hexagonal La2O3 (P-3m1), F on O's site next to Si on La's site, charge +1, spin 1/2, on the O site with 6 La at a mean 2.73 Å, about C1 symmetry, nucleus: La with 7 O at 2.33 to 2.77 Å, 6.69 Å from the atom with the most spin
functional: PBEsol on HSE06 geometries
remark: this charge is never the stable one; the cell is far too small for this state
net unpaired spin inside the atomic Voronoi polyhedron: 0.008 electrons

non-crystalline SiO2 bearing 4.1 surface OH groups per nm², reaction O-H* + O-Ti(C5Me5)(OMe)2* → (O)2Ti(C5Me5)(OMe)* + MeOH (later ligand exchange; following O-H* + Ti(C5Me5)(OMe)3 → O-Ti(C5Me5)(OMe)2* + MeOH; the grafted Ti is bonded to one O of the surface), 1.45 nm² surface cell
functional: rev-vdW-DF2//r2SCAN+rVV10
remark: not checked against measurements; may be largely strain; one patch of a glass that a learned potential made
reaction energy ΔE with the products at infinite separation: 0.95 eV
ΔE_rxn to the adsorbed products, prior to product desorption: 0.88 eV
gaseous product desorption energy: 0.07 eV

second intermediate in the aqueous cleavage of the Si-N bond of Si(NH2)(OH)2-NHSiH3 (a cluster model of silicon nitride) by F⁻ with NH4⁺, 3 further explicit waters, etchant at 1 mol/L, its parts already together, associative path; at this point: adduct
functional: ωB97M-V/SMD//B3LYP-D4
Si–N(leaving group) Wiberg bond index: 0.40
charge of the central Si in Knizia's intrinsic atomic orbital scheme: 1.85 e
partial charge on the leaving nitrogen from intrinsic atomic orbital analysis: -0.95 e
WBI(Si–F, new bond): 0.50

SiHF3 adsorbed on Rh(100)
functional: r2SCAN+rVV10//rev-vdW-DF2
remark: the same calculation in rev-vdW-DF2 missed its lab check; some starts fell apart, so it may be short-lived
adsorption energy ΔE_ads (exothermic negative): -0.34 eV
formation energy E_f with respect to gaseous HF, SiH4 and H2: -4.49 eV

amorphous MgAl2O4, one Ar atom, at one cell's lowest site, centred 2.42 Å from the nearest atom of the undisturbed glass, closest contact Ar to O 2.67 Å
functional: PBE0-D3(BJ) on r2SCAN+rVV10 geometries
remark: not checked against measurements; a learned potential made the glass; bonds of the glass change
gas insertion energy E_ins (w.r.t. the free gas, negative for binding): 1.39 eV

Ta5N6 (P63/mcm), manganese-for-nitrogen substitution
functional: RPBE on r2SCAN geometries
remark: a structure wasn't relaxed in its final electronic state
magnetic moment on the Mn atom: 0.96 μB

the aqueous cleavage of the Si-O bond of Si(CH3)2-O in the ring Si(CH3)2O(SiH2O) (a cluster model of a low-k organosilicate) by OH⁻, 3 further explicit waters, etchant at 1 mol/L, direct path with no adduct
functional: DLPNO-CCSD(T)/CBS//B3LYP-D4 plus ωB97M-V/SMD solvation
remark: this method missed its lab check; the change with temperature is unreliable
base-10 logarithm of the per-bond Eyring rate in s⁻¹ at 80 °C and an etchant concentration of 1 mol L⁻¹: 5.5

amorphous InGaZnO4, reaction Ga-O + CH3OH → Ga-OCH3 + H-O of one molecule with one Ga-O bond, at one 1.84 Å bond picked for a low transition state, with the attacked Ga bonded to 4 O, and the leaving O to 3 Ga at angles of 114° and 152° to the bond, with the molecule beside it, before it reacts
functional: r2SCAN+rVV10
remark: a learned potential made the glass
r(Ga_attacked–O_leaving): 1.85 Å
distance of the molecule's oxygen atom from the attacked gallium atom: 4.51 Å
distance between the O of the molecule and the transferred H: 1.00 Å
d(O_leaving–H_transferred): 4.90 Å

free-standing (100) slab of polar orthorhombic (Pca21) HfO2 with 6 cation layers, polarization along c, H2O adsorbed on both sides, 4 per side per 25 Å² surface cell
functional: r2SCAN+rVV10
remark: not checked against measurements; the bare film is only metastable; some molecules are loosely bound and turn easily; sensitive to the arrangement of H
shift in bulk-based ionization potential from the bare-slab value (averaged over both surfaces): -2.40 eV

Cu on Si's site near the interface of pseudomorphic Si0.75Ge0.25 on Si(001), 2.0 Å into the Si0.75Ge0.25 from interface 1, site bonded to 4 Si
functional: HSE06
remark: one site in one model; shallow levels aren't counted
thermodynamically stable charge state for EF at the Si0.75Ge0.25 valence band maximum: 0.00 e
lowest-energy charge state with the Fermi level at the Si0.75Ge0.25 CBM: -2 e

Ti2N (P42/mnm), interstitial S, most stable site, S takes a site of N and pushes that atom out, S next to 6 Ti, host N displaced off the lattice sites, S taken from S2 gas
functional: r²SCAN
remark: not checked against measurements; the lowest interstitial has a host atom off its site, which may take a high barrier to reach; in the undisturbed crystal it would dissolve less, bind to vacancies more strongly and perhaps move faster
E_sol (no ZPE): -0.76 eV
dissolution energy including zero-point vibrational energy: -0.70 eV

amorphous Al2O3 film on amorphous InGa3Zn2O8, O atom (bonded to 2 Al at 1.70 to 1.81 Å with an angle of 156°; 4.7 Å from the defect's centre; 3.7 Å into the amorphous Al2O3 from the other interface) at an O vacancy (charge 0; 5.2 Å into the amorphous Al2O3 from the interface) in a stack
functional: HSE06 ΔSCF
remark: atoms' shifts narrowly missed their lab check; one small model of the interface
O 1s binding energy shift with respect to the same atom without the defect: -0.02 eV

2H-AlN, oxygen-for-nitrogen substitution, total magnetization (μB): 0 for q = +1, 1 for q = 0
functional: HSE06 + one-dimensional multiphonon theory
remark: one charge is never the lowest (negative U); from an extrapolated curve; such values missed their lab check badly, and real capture can be far faster
direct non-radiative multiphonon capture cross-section for electrons at 300 K, defect initially in charge state +1: 1.2e-14 cm²
direct non-radiative multiphonon capture cross-section for electrons at 150 K, defect initially in charge state +1: 4.3e-15 cm²
direct non-radiative multiphonon capture cross-section for electrons at 450 K, defect initially in charge state +1: 2.8e-14 cm²
electron capture coefficient Cn at 300 K by direct multiphonon capture, initial charge state +1: 2.6e-07 cm³/s
Eσ for electron capture near 300 K, initial charge state q = +1: 0.06 eV

alpha-Al2O3 (R-3c), F on O's site next to La on Al's site, in its lowest form at each charge
functional: r²SCAN
remark: not checked against measurements
lowest of the three principal elastic dipole components, charge +1, Fermi level pinned to the VBM (positive = lattice dilation): 25.8 eV
second-largest principal value of the elastic dipole tensor Pij at q = +1 with the Fermi level at the valence band edge (positive sign for expansion): 33.2 eV
largest principal value of the elastic dipole tensor in charge state +1 with the Fermi level at the VBM (positive for lattice expansion): 35.1 eV

amorphous InZnO_x (In/Zn = 1/5), O atom (neighbours Zn at 1.96 Å (which has 4 O), In at 2.13 Å (5 O), In at 2.20 Å (6 O), Zn at 2.23 Å (5 O)), no defects, quench #5, broadening = 1 eV, energy calibrated to expt. ZnO peak
functional: r2SCAN with a full core hole
remark: not checked against measurements; a learned potential made the glass
oxygen K-edge photoabsorption cross section at peak 1 of 3: 0.96 Mb
O K-edge absorption cross section at the 2nd of 3 peaks: 0.73 Mb
σ_abs at the 3rd of 3 O K-edge peaks: 0.38 Mb

amorphous hydrogenated silicon-rich nitride (SiN:H) with 13 atomic percent hydrogen (simulation cell Si52N56H16), reaction Si-H + H2 → Si-H + H2 of one molecule with one Si-H bond, averaged over 3 representative bonds
functional: rev-vdW-DF2 on r2SCAN+rVV10 geometries
remark: the same calculation in r2SCAN+rVV10 missed its lab check on reaction energies; the glass is a bond-switching model; an exchange, so it measures only a rearrangement of the glass
E_products − E_reactants (free molecule and empty glass as reactants, byproduct removed to the gas phase): 0.00 eV

the aqueous cleavage of the Si-N bond of Si(NH2)2-NH in the ring Si(NH2)2NH(SiH2NH)3 (a cluster model of silicon nitride) by water (helped by H3PO4), 3 further explicit waters, etchant at 1 mol/L, associative path
functional: ωB97M-V/SMD//B3LYP-D4
remark: this method missed its lab check; probably overstates the barrier, as another protonated group would leave first; another path, with a much lower barrier, may be taken instead; ωB97M-V's Si-N barriers are far below those from measured etch rates
free energy of activation ΔG_act (25 °C, max. rise from reactants or any prior minimum): 52.9 kJ mol⁻¹
base-10 logarithm of the per-bond Eyring rate in s⁻¹ at 25 °C and an etchant concentration of 1 mol L⁻¹: 3.5

TaAs (I41md), free-standing (001) slab, 0.59 nm thick,, thickness: 4 atomic layers, termination: asymmetric (Ta on top), top-side adsorbate: ordered O at 8.4 atoms/nm², temperature: 300 K, transport axis: in-plane <100> with the higher conductance
functional: PBEsol on rescaled r2SCAN geometries
remark: not checked against measurements
ballistic conductance per unit width at E − EF = -0.2 eV: 3.95 G₀/nm
ballistic conductance per unit width at E − EF = -0.1 eV: 4.15 G₀/nm
ballistic conductance per unit width at E − EF = +0.1 eV: 4.39 G₀/nm
ballistic conductance per unit width at E − EF = +0.2 eV: 4.35 G₀/nm

HF2⁻ attack on a SiF3-OSi(OH)3 cluster representing SiO2 with Si–O bond rupture in aqueous medium, associative attack at 1 molar etchant, with 2 more water molecules included explicitly
functional: ωB97M-V/C-PCM//B3LYP-D4
remark: this method missed its lab check; the vibrations don't confirm a saddle
free energy of the Si–F bond-forming transition state TS1 relative to the isolated reactants at 25 °C: 8.1 kJ mol⁻¹

gaseous TiEtCl2, name: dichloro(ethyl)titanium
functional: binary-encounter-Bethe (BEB) theory on G0W0 levels//ωB97X-D3(BJ)
remark: not checked against measurements
maximum total electron ionization cross section σ_max: 16.7 Å²
electron impact energy at maximum σ_ion: 71 eV

homogeneous gas reaction in which Ti(CH3)Cl3 and SiH2I2 swap ligands to yield Ti(CH3)Cl2I and SiH2ClI
functional: ωB97X-D3(BJ)
length of the reacting Ti–Cl bond in the first reactant: 2.17 Å
Mayer bond order of the reacting Ti-Cl bond in the first reactant: 1.15
Ti partial charge in the first reactant (Hirshfeld scheme): 0.45 e
second reactant's reacting Si–I bond length: 2.41 Å
Mayer bond order (MBO) of the reactive Si–I bond in the second reactant: 1.18
Hirshfeld charge on Si in the second reactant: 0.24 e

clean (0001) surface of cobalt, band of the bend of CH bonded to two C and Co (mixed with the bend of CH bonded to two C; the 2nd highest in wavenumber of 3 such; 2 modes per cell) at the reacting site after the step aniline → NHPh* + H* (aniline dissociates at a bond to H), 0.8 nm² supercell
functional: rev-vdW-DF2
remark: not checked against measurements; the product may have lower forms
per-cell infrared absorption intensity for light polarized normal to the surface: 0.2 km/mol

gaseous AsH2(SiMe3), name: (trimethylsilyl)arsine
functional: binary-encounter-Bethe (BEB) theory on G0W0 levels//ωB97X-D3(BJ)
remark: not checked against measurements
total cross section for ionization by electron impact at 10 eV: 0.227 Å²
total cross section for ionization by electron impact at 12 eV: 1.09 Å²
total cross section for ionization by electron impact at 15 eV: 3.32 Å²
total cross section for ionization by electron impact at 20 eV: 7.93 Å²
total cross section for ionization by electron impact at 30 eV: 14.0 Å²
total cross section for ionization by electron impact at 50 eV: 18.0 Å²

monoclinic ZrO2 (P21/c), Ga on Zr's site, charge +1, spin 1, about C1 symmetry, nucleus: O with 3 Zr at 2.08 to 2.18 Å and 1 O at 2.32 Å, 5.13 Å from the atom with the most spin
functional: HSE06
remark: a lower, rearranged state exists
isotropic ¹⁷O hyperfine constant A_iso: -20.4 MHz
¹⁷O anisotropic hfi parameter (A∥ − a)/2: -19.9 MHz
¹⁷O quadrupole coupling constant: -3.39 MHz
η: 0.33
net unpaired spin inside the atomic Voronoi polyhedron: 0.240 electrons
atomic s spin population ρs (PAW sphere): 0.007 electrons

inward diffusion of C at the Ni/Si-terminated NiSi(010) surface, axes b < a < c, 1.7 C atoms/nm², from its most stable site up to 2.15 Å deep to that 2.15 to 4.3 Å deep
functional: r2SCAN+rVV10 + harmonic transition-state theory on rescaled rev-vdW-DF2 geometries and vibrations
remark: not checked against measurements; a host atom moved far off its site; the saddle leads to a state with a displaced host atom
log₁₀[k(200 °C)/s⁻¹]: -6.5
log₁₀[k(300 °C)/s⁻¹]: -3.2
log₁₀[k(400 °C)/s⁻¹]: -0.8

rock-salt MgO with 4 B for Mg and 2 Mg vacancies in 16 formula units, lowest arrangement found, stress-free, space group Cm, pseudocubic axes a ≤ b ≤ c
functional: PBEsol on r2SCAN+rVV10 geometries
remark: this method missed its lab check; the rock-salt cell is partly reconstructed
electronic contribution to the permittivity along a: 2.83
ion-clamped dielectric constant along b: 2.83
clamped-ion dielectric constant in the c direction: 2.86

gas-phase proton-transfer reaction Hf(CH3O)2(OH)2 + H2O → Hf(CH3O)(OH)3 + CH3OH
functional: transition-state theory with Eckart tunneling on ωB97M-V//ωB97X-D3(BJ)
remark: this method missed its lab check on rates; overstated, as the saddle lies below the reactants
log10(k∞/cm³ molecule⁻¹ s⁻¹) at 100 °C: -13.2
log10(k∞/cm³ molecule⁻¹ s⁻¹) at 200 °C: -13.4
log10(k∞/cm³ molecule⁻¹ s⁻¹) at 300 °C: -13.5
log10(k∞/cm³ molecule⁻¹ s⁻¹) at 400 °C: -13.5

the aqueous cleavage of the Ga-O bond of Ga(OH)2(H2O)-OGa(OH)2(H2O) (a cluster model of Ga2O3) by F⁻, 3 further explicit waters, etchant at 1 mol/L, a path on which the metal first binds the new group
functional: r2SCAN-D4/SMD//B3LYP-D4
remark: this method missed its lab check; includes the metal's uptake of water; the metal may hold too few waters; forms with a further bridge, which can be much lower, were left out
free energy of the Ga–F bond-forming transition state TS1 relative to the isolated reactants at 25 °C: 6.0 kJ mol⁻¹

Cl out-diffusion at the Si/Ti-terminated Ti5Si3(0001) surface, 2.1 Cl atoms/nm², from the lowest-energy site at a depth of 2.15–4.3 Å to the lowest-energy site within 2.15 Å below the surface
functional: r2SCAN+rVV10 on rescaled rev-vdW-DF2 geometries
remark: not checked against measurements; the slab may have a lower magnetic state
zero-point-exclusive overall barrier height: 3.47 eV

the gas-phase ligand exchange Rh(Me-amd)(CO)2 + AlCl3 → RhCl(CO)2 + Al(Me-amd)Cl2, Me-amd: N,N'-dimethylacetamidinate
functional: ωB97X-D3(BJ)
length of the reacting Rh–N bond in the first reactant: 2.07 Å
Mayer bond order of the reacting Rh-N bond in the first reactant: 0.93
Rh partial charge in the first reactant (Hirshfeld scheme): 0.22 e
second reactant's reacting Al–Cl bond length: 2.07 Å
Mayer bond order (MBO) of the reactive Al–Cl bond in the second reactant: 1.27
Hirshfeld charge on Al in the second reactant: 0.54 e

amorphous GeSe2, reaction Se-Se + HBr → Se-Br + H-Se of one molecule with one Se-Se bond, at the bond with the lowest transition state found
functional: rev-vdW-DF2 on r2SCAN+rVV10 geometries
remark: barely checked against measurements; a learned potential made the glass; probably about 0.2 eV too low, to judge by coupled cluster on molecules
reaction barrier measured from the molecule's most stable state beside the bond: 1.05 eV

amorphous In-Zn oxide (In:Zn = 2:1), O atom (bonded to 4 In and 1 Zn; to 3 In and 1 Zn without the defect; 3.10 Å from the defect) at an O vacancy (charge 0; the missing O was bonded to 3 In and 1 Zn; nearest metals In at 1.6 Å, Zn at 1.8 Å, In at 2.0 Å, In at 2.9 Å and In at 3.7 Å)
functional: r²SCAN
remark: not checked against measurements; a learned potential made the glass; includes a lasting rearrangement of the glass; with the core hole its sign may differ
ΔEB(O 1s, initial state) with respect to the pristine-film O average: 0.28 eV
initial-state contribution to the O 1s binding energy shift, referenced to the same atom with no defect present: 0.40 eV